formula	functional	distance to the nearest Al atom (at its lowest site) [Å]	height above the clean surface's outermost atom (at its lowest site) [Å]	magnitude of its Hirshfeld spin moment (at its lowest site) [μB]	energy in the hcp hollow less that in the fcc hollow [eV]
a single Ni adatom on Al(111) under 3% of biaxial compression	r²SCAN+rVV10	2.21	1.46	0.00	0.008